DFT results

According to r2SCAN, Al4Ga5 in I4/mmm has a unscreened plasma energy of free electrons of 11.14 eV, a least unscreened plasma energy over polarisations of 11.08 eV, a lowest plasmon of 14.55 eV, a plasmonic quality −ε1/ε2 at 633 nm of 3.1, a sunlight absorbed by an opaque piece of 7 % and a daylight through a 10 nm film of 7 %. According to r2SCAN, Ga2Ta in I41/amd has a unscreened plasma energy of free electrons of 3.24 eV, a least unscreened plasma energy over polarisations of 2.35 eV, a lowest plasmon of 18.02 eV, a sunlight absorbed by an opaque piece of 44 %, a daylight through a 10 nm film of 19 % and a width of hyperbolic range of 0.00 eV. According to r2SCAN, V2TaP in Cmcm has a unscreened plasma energy of free electrons of 3.52 eV, a least unscreened plasma energy over polarisations of 3.41 eV, a lowest plasmon of 22.00 eV, a sunlight absorbed by an opaque piece of 42 %, a daylight through a 10 nm film of 20 % and a width of hyperbolic range of 0.00 eV. According to r2SCAN, Ga2InPdSc4 in R-3m has a unscreened plasma energy of free electrons of 3.56 eV, a lowest plasmon of 13.15 eV, a sunlight absorbed by an opaque piece of 47 %, a daylight through a 10 nm film of 29 %, a width of hyperbolic range of 0.00 eV and a mean interband ε2 from 800 to 2500 nm of 27. At the r2SCAN level, Sn2Pt7YGe2 in I4/mmm shows a unscreened plasma energy of free electrons of 4.39 eV, a least unscreened plasma energy over polarisations of 2.86 eV, a lowest plasmon of 14.13 eV, a plasmonic quality −ε1/ε2 at 633 nm of 0.04, a sunlight absorbed by an opaque piece of 37 % and a daylight through a 10 nm film of 23 %. At the r2SCAN level, InZn2Sr2 in C2/c shows a unscreened plasma energy of free electrons of 2.73 eV, a least unscreened plasma energy over polarisations of 2.48 eV, a lowest plasmon of 10.39 eV, a plasmonic quality −ε1/ε2 at 633 nm of 0.85, a sunlight absorbed by an opaque piece of 36 % and a daylight through a 10 nm film of 35 %. According to r2SCAN, AgPdMg4La2 in Amm2 has a unscreened plasma energy of free electrons of 3.16 eV, a least unscreened plasma energy over polarisations of 2.55 eV, a lowest plasmon of 10.66 eV, a plasmonic quality −ε1/ε2 at 633 nm of 0.53, a sunlight absorbed by an opaque piece of 36 % and a daylight through a 10 nm film of 26 %. At the r2SCAN+rVV10 level, La6Sb3P2Se in C2/m shows a unscreened plasma energy of free electrons of 2.69 eV, a least unscreened plasma energy over polarisations of 2.54 eV, a lowest plasmon of 0.75 eV, a width of clear window above plasmon of 0.23 eV, a sunlight absorbed by an opaque piece of 66 % and a daylight through a 10 nm film of 47 %. At the r2SCAN level, RuLaSbO in P4/nmm shows a unscreened plasma energy of free electrons of 2.43 eV, a least unscreened plasma energy over polarisations of 0.29 eV, a lowest plasmon of 8.28 eV, a sunlight absorbed by an opaque piece of 59 %, a daylight through a 10 nm film of 38 % and a width of hyperbolic range of 0.19 eV. At the r2SCAN level, Ca2ZnIn in P4/mmm shows a unscreened plasma energy of free electrons of 4.51 eV, a least unscreened plasma energy over polarisations of 3.65 eV, a lowest plasmon of 11.46 eV, a plasmonic quality −ε1/ε2 at 633 nm of 0.61, a sunlight absorbed by an opaque piece of 32 % and a daylight through a 10 nm film of 36 %. At the r2SCAN level, PdVZr2 in P4/mmm shows a unscreened plasma energy of free electrons of 3.04 eV, a least unscreened plasma energy over polarisations of 2.61 eV, a lowest plasmon of 11.02 eV, a plasmonic quality −ε1/ε2 at 633 nm of 0.00, a sunlight absorbed by an opaque piece of 41 % and a daylight through a 10 nm film of 20 %. At the r2SCAN level, Au2Ca4Ge in R-3m shows a unscreened plasma energy of free electrons of 3.17 eV, a least unscreened plasma energy over polarisations of 3.12 eV, a lowest plasmon of 11.26 eV, a plasmonic quality −ε1/ε2 at 633 nm of 0.38, a sunlight absorbed by an opaque piece of 40 % and a daylight through a 10 nm film of 31 %.